* Pt diffusion along the coincidence interface of Cu(111) with β-Si3N4(0001), matched at 9:1 surface cells, rotated by 0°, Si3N4 strained by -0.3% and -0.3%: GGA-PBEsol (remark: the same calculation in r2SCAN missed its lab check; an idealized interface) migration barrier of the pair of substitutional Pt and a vacancy on Cu sites (along [-101]) 1.33 eV, migration barrier of the pair of substitutional Pt and a vacancy on Cu sites (along [1-21]) 1.33 eV